Calculated properties

## Mo(CO)6* dissociation into Mo(CO)5* and CO* on Mo(321)
harmonic transition-state theory on r²SCAN+rVV10//rev-vdW-DF2 results
remark: the same calculation in rev-vdW-DF2 missed its lab check on barriers; no saddle, as the path falls straight to the products
log10(kf/s⁻¹) at 200 °C: 10.6
log10(kf/s⁻¹) at 300 °C: 11.0
log10(kf/s⁻¹) at 400 °C: 11.3
log10 kb (s⁻¹ per site, unit coverages) at 300 °C: -0.1
log10 of the reactive sticking coefficient at 300 °C: 0.0

## the reaction CHCHCCCH* → CHCHCCC* + H* on Ni/Si-terminated NiSi(111)
harmonic transition-state theory on RPBE//rev-vdW-DF2 results
log10(kf/s⁻¹) at 200 °C: -6.6
log10(kf/s⁻¹) at 300 °C: -3.0
log10(kf/s⁻¹) at 400 °C: -0.5
log10 kb (s⁻¹ per site, unit coverages) at 300 °C: 1.6

## cyclo[CCH(O)CH2CH2CCHCH2CH2]* + O* → cyclo[CCH(O)CH2CH2CCHCH2CH]* + OH* on Rh(111)
harmonic transition-state theory on optB88-vdW//rev-vdW-DF2 results
remark: the same calculation in rev-vdW-DF2 missed its lab check on barriers; only an estimate, as no saddle converged
log10 of the forward rate constant in site⁻¹ s⁻¹ at 200 °C and unit coverages: 2.5
log10 of the forward rate constant in site⁻¹ s⁻¹ at 300 °C and unit coverages: 4.4
log10 of the forward rate constant in site⁻¹ s⁻¹ at 400 °C and unit coverages: 5.7
log10 kb (s⁻¹ per site, unit coverages) at 300 °C: 3.0

## CCH2CH2C* → 2 CH2C* on Ir(111)
harmonic transition-state theory on RPBE//rev-vdW-DF2 results
log10(kf/s⁻¹) at 200 °C: -1.6
log10(kf/s⁻¹) at 300 °C: 1.2
log10(kf/s⁻¹) at 400 °C: 3.1
log10 kb (s⁻¹ per site, unit coverages) at 300 °C: 1.9

## reaction Me-amd* + O* → CH3NC(CH2)NCH3* + OH* on Ru(10-11), Me-amd: N,N'-dimethylacetamidinate
harmonic transition-state theory on rev-vdW-DF2 results
remark: this method missed its lab check on barriers; the barrier may be too low, as DFT didn't follow the whole path
log10 of the forward rate constant in site⁻¹ s⁻¹ at 200 °C and unit coverages: -0.3
log10 of the forward rate constant in site⁻¹ s⁻¹ at 300 °C and unit coverages: 1.9
log10 of the forward rate constant in site⁻¹ s⁻¹ at 400 °C and unit coverages: 3.5
log10 kb (s⁻¹ per site, unit coverages) at 300 °C: 5.2

## SiBr3CH3* dissociation into SiBr3* and CH3* on W(110)
harmonic transition-state theory on RPBE//rev-vdW-DF2 results
remark: the path may rise further; only an estimate, as no saddle converged; further bonds break past the saddle; the reactant is unbound in this method, so this means little
log10(kf/s⁻¹) at 200 °C: 13.0
log10(kf/s⁻¹) at 300 °C: 12.9
log10(kf/s⁻¹) at 400 °C: 12.9

## the reaction HCO* → CH* + O* on Al-terminated RuAl(100)
harmonic transition-state theory on optB88-vdW//rev-vdW-DF2 results
remark: the same calculation in rev-vdW-DF2 missed its lab check on barriers
log10(kf/s⁻¹) at 200 °C: 9.3
log10(kf/s⁻¹) at 300 °C: 10.0
log10(kf/s⁻¹) at 400 °C: 10.5
log10 kb (s⁻¹ per site, unit coverages) at 300 °C: 4.2

## cleavage of hydrogen from surface-bound N(CH3)2, with CH3NCH2 and H both staying adsorbed, on θ-CuAl2(001) terminated by aluminum
harmonic transition-state theory on r²SCAN+rVV10//rev-vdW-DF2 results
remark: the same calculation in rev-vdW-DF2 missed its lab check on barriers; the barrier may be too low, as DFT didn't follow the whole path
log10(kf/s⁻¹) at 200 °C: 1.7
log10(kf/s⁻¹) at 300 °C: 3.7
log10(kf/s⁻¹) at 400 °C: 5.1
log10 kb (s⁻¹ per site, unit coverages) at 300 °C: 2.0

## reaction Ru(dmbd)* → Ru* + dmbd* on Ru/Si-terminated CsCl-type RuSi(110), dmbd: 2,3-dimethylbutadiene
harmonic transition-state theory on RPBE//rev-vdW-DF2 results
remark: the barrier may be too low, as DFT didn't follow the whole path; DFT didn't follow the whole path; the saddle is mainly another motion than the bond's breaking
log10(kf/s⁻¹) at 200 °C: -10.3
log10(kf/s⁻¹) at 300 °C: -6.2
log10(kf/s⁻¹) at 400 °C: -3.3
log10 kb (s⁻¹ per site, unit coverages) at 300 °C: 8.3

## the reaction CH3N(CH2)CH3* → CH3N(CH2)CH2* + H* on Al/Sc-terminated Al3Sc(111)
harmonic transition-state theory on RPBE//rev-vdW-DF2 results
log10(kf/s⁻¹) at 200 °C: -0.3
log10(kf/s⁻¹) at 300 °C: 2.0
log10(kf/s⁻¹) at 400 °C: 3.7
log10 kb (s⁻¹ per site, unit coverages) at 300 °C: 1.8

## reaction Ti(CH3CH(CH3)O)3N* → Ti(CH3CH(CH3)O)3* + N* on N/Ti-terminated TiN(100)
harmonic transition-state theory on optB88-vdW//rev-vdW-DF2 results
remark: the same calculation in rev-vdW-DF2 missed its lab check on barriers; the saddle has no imaginary mode on a rigid slab
log10(kf/s⁻¹) at 200 °C: -13.6
log10(kf/s⁻¹) at 300 °C: -8.9
log10(kf/s⁻¹) at 400 °C: -5.5

## CH2C(O)CHN(CH2)CH2O* dissociation into CH2NCHC(CH2)O* and HCHO* on Cu(111)
harmonic transition-state theory on r²SCAN+rVV10//rev-vdW-DF2 results
remark: the same calculation in rev-vdW-DF2 missed its lab check on barriers
log10(kf/s⁻¹) at 200 °C: 3.1
log10(kf/s⁻¹) at 300 °C: 5.0
log10(kf/s⁻¹) at 400 °C: 6.4
log10 kb (s⁻¹ per site, unit coverages) at 300 °C: 8.5